Task: estimate the r2SCAN+rVV10 result for a gain peak (mostly the C-H stretch of CH bonded to two C and Ir) in the infrared difference spectrum (after less before, reacting groups only, field normal to the surface, 20 cm-1 line width) of the step RuCp2 → Ru(C5H5)* + C5H5* on Ir(111) with 0.25 ML of O in fcc hollows, (2×2) (1.0 nm² cell) (remark: such values missed their lab check in r2SCAN+rVV10; the product may have lower forms).
Answer: harmonic wavenumber 3193 cm-1

Task: estimate the PBEsol result for the band of the bend of CH bonded to two C and Hf (the 2nd highest in wavenumber of 6 such; 2 modes per cell) at the reacting site after the step O-H* + HfCp2Me2 → O-Hf(C5H5)2Me* + CH4 on α-cristobalite SiO2(101) with 4.9 single silanols per nm² (1.6 nm² cell) (remark: such values missed their lab check in r2SCAN+rVV10; the product may have lower forms).
Answer: harmonic wavenumber (intensity-weighted mean) 1225 cm-1

Q: What does r2SCAN+rVV10 give for the band of the twist of NH2 bonded to Hf and Si (one mode per cell) at the reacting site after the step N-H* + HfCl4 → N-HfCl3* + HCl on amorphous Si3N4 surface carrying 4.3 × 10¹⁴ NH2/cm² and 4.3 × 10¹⁴ NH/cm² (1.2 nm² cell) (remark: such values missed their lab check in r2SCAN+rVV10; one small patch, and a learned potential made the glass; the product may have lower forms)?
A: The harmonic wavenumber is 932 cm-1 and the harmonic wavenumber with D in place of H is 711 cm-1.

Task: estimate the r2SCAN result for a sulfur atom occupying an oxygen lattice site complexed with a copper atom occupying a zinc lattice site (S_{O}–Cu_{Zn}) in zinc(II) oxide (ZnO) (charge +2, C1 symmetry, further mode above the host's phonon bands: the only one, largest on an O with 1 Cu and 3 Zn as neighbours).
Answer: harmonic wavenumber 653 cm-1

Task: estimate the PBEsol at r2SCAN's lattice result for a silicon atom occupying a hafnium lattice site (Si_{Hf}) in polar orthorhombic hafnia (Pca21) (charge -1, C1 symmetry, local vibrational mode: the only one, mainly a stretch of O-Si) (remark: its lab check passed, but had no case like this; may lie within the host's longitudinal optical band).
Answer: harmonic wavenumber 773 cm-1

Q: What does r2SCAN+rVV10 give for the band of the wag of BH2 bonded to Ge (one mode per cell) at the reacting site after the step BH3(g) → BH2* + H* (at two bonded surface atoms (bare Ge and bare Ge)) on otherwise H-passivated (110) surface of Si (1.3 nm² cell) (remark: the product may have lower forms)?
A: The harmonic wavenumber is 865 cm-1 and the harmonic wavenumber with D in place of H is 679 cm-1.

Task: estimate the rev-vdW-DF2 result for the band of the antisymmetric deformation of CH3 bonded to N (the lower in wavenumber of 2 such; 2 modes per cell) at the reacting site after the step SiMe3(NMe2) → SiMe3* + NMe2* on bare tungsten (110) substrate (1.1 nm² cell) (remark: such values missed their lab check in r2SCAN+rVV10; the product may have lower forms).
Answer: harmonic wavenumber (intensity-weighted mean) 1338 cm-1

Q: What does HSE06 at r2SCAN's lattice give for a calcium atom occupying a gallium lattice site complexed with a boron atom occupying a gallium lattice site (Ca_{Ga}–B_{Ga}) in gallium(III) nitride (GaN) (charge 0, Cs symmetry, local vibrational mode: the highest of 9, mainly a stretch of N-B)?
A: The harmonic wavenumber is 1146 cm-1.